{"compound": "ordered MoSe₁.₅Te₀.₅", "space_group": "P3̄m1, #164", "method": "optB88-vdW", "remark": "doubtful: it includes the strain energy of another functional's geometry", "relative energy vs. the P3m1 ordering with 6% heteroatomic pairs [meV atom⁻¹]": 1.100}
{"compound": "ordered WSe₁.₅Te₀.₅", "space_group": "P3̄m1, #164", "system": "P-3m1 order with 24% unlike pairs", "method": "rev-vdW-DF2", "remark": "doubtful: it includes the strain energy of another functional's geometry", "relative energy vs. the P3m1 ordering with 6% heteroatomic pairs [meV atom⁻¹]": 1.140}
{"compound": "ordered W₀.₅Mo₀.₅N", "space_group": "P6₃/mmc, #194", "method": "optB88-vdW", "remark": "doubtful: it includes the strain energy of another functional's geometry", "relative energy vs. the P3m1 ordering with 6% heteroatomic pairs [meV atom⁻¹]": -44.42}